Computed values

r²SCAN run on wurtzite GaN with Gd on 16.7% of the cation sites, (0001) film at -2% biaxial strain, one quasi-random Ga40Gd8N48 cell, single domain (remark: not checked against measurements) finished: elastic stiffness C11 = 302 GPa, elastic stiffness C12 = 148 GPa, elastic stiffness C13 = 117 GPa, elastic stiffness C33 = 318 GPa, elastic stiffness C44 = 67 GPa
r²SCAN run on polar orthorhombic (Pca21) HfO₂ with Y on 3.12% of the cation sites and Nb on 3.12% of the cation sites, fully relaxed, one Hf₃₀YNbO₆₄ special quasirandom structure (SQS), single-domain, x_1 along the long axis and x_3 along P, with P referenced to fluorite (remark: not checked against measurements) finished: elastic stiffness C11 = 372 GPa, elastic stiffness C22 = 410 GPa, elastic stiffness C33 = 401 GPa, elastic stiffness C23 = 131 GPa, elastic stiffness C13 = 107 GPa, elastic stiffness C12 = 142 GPa
r²SCAN run on polar orthorhombic (Pca2_1) Hf₀.₅Zr₀.₅O₂, Y on 6.25% of cation sites, compensating O vacancies on 1.56% of O sites, uncompensated O vacancies on 1.56% of O sites, fully relaxed, one Hf₁₅Zr₁₅Y₂O₆₂ special quasirandom structure (SQS), single-domain, x_1 along the long axis and x_3 along P, with P referenced to fluorite (remark: not checked against measurements) finished: elastic stiffness C11 = 345 GPa, elastic stiffness C22 = 379 GPa, elastic stiffness C33 = 373 GPa, elastic stiffness C23 = 126 GPa, elastic stiffness C13 = 107 GPa, elastic stiffness C12 = 137 GPa
LDA run on polar orthorhombic (Pca21) Hf0.5Zr0.5O2 with Er on 18.8% of the cation sites and compensating vacancies on 4.69% of the O sites, stress-free, one quasi-random Hf13Zr13Er6O61 cell, single domain, axis 1 the long one and 3 along the polarization as counted from fluorite (remark: not checked against measurements; the polar phase is strongly distorted; a more distorted form of the stress-free polar phase is lower) finished: elastic stiffness C11 = 305 GPa, elastic stiffness C22 = 397 GPa, elastic stiffness C33 = 376 GPa, elastic stiffness C23 = 136 GPa, elastic stiffness C13 = 103 GPa, elastic stiffness C12 = 141 GPa
LDA run on AlN (wurtzite), Ga content 50% of cation sites, no applied stress, one SQS realization with cell contents Al₂₄Ga₂₄N₄₈, uniformly poled (one domain) (remark: not checked against measurements) finished: elastic stiffness C11 = 380 GPa, elastic stiffness C12 = 141 GPa, elastic stiffness C13 = 105 GPa, elastic stiffness C33 = 400 GPa, elastic stiffness C44 = 103 GPa
HSE run on polar orthorhombic (Pca2_1) ZrO₂, V on 12.5% of cation sites, compensating cation vacancies on 3.12% of cation sites, fully relaxed, one Zr₂₇V₄O₆₄ special quasirandom structure (SQS), single-domain, x_1 along the long axis and x_3 along P, with P referenced to fluorite (remark: not checked against measurements; the polar phase is strongly distorted) finished: elastic stiffness C11 = 177 GPa, elastic stiffness C22 = 281 GPa, elastic stiffness C33 = 297 GPa, elastic stiffness C23 = 89 GPa, elastic stiffness C13 = 36 GPa, elastic stiffness C12 = 75 GPa
GGA-PBEsol run on Al₀.₇₅Sc₀.₂₅N (wurtzite), Y content 16.7% of cation sites, (0001)-oriented film at -1% biaxial strain, single Al₂₈Sc₁₂Y₈N₄₈ special quasirandom structure, monodomain (remark: not checked against measurements) finished: elastic stiffness C11 = 256 GPa, elastic stiffness C12 = 145 GPa, elastic stiffness C13 = 128 GPa, elastic stiffness C33 = 188 GPa, elastic stiffness C44 = 79 GPa
r2SCAN+rVV10 run on Ti-doped polar orthorhombic Hf₀.₅Zr₀.₅O₂ (Pca2₁) with Ti on 6.25% of cation sites, ε_biax = -1%, (001) film, one Hf₁₅Zr₁₅Ti₂O₆₄ SQS, monodomain, axes: 1 long, 3 along P (P = 0 in fluorite) (remark: not checked against measurements) finished: elastic stiffness C11 = 413 GPa, elastic stiffness C22 = 403 GPa, elastic stiffness C33 = 401 GPa, elastic stiffness C23 = 136 GPa, elastic stiffness C13 = 119 GPa, elastic stiffness C12 = 168 GPa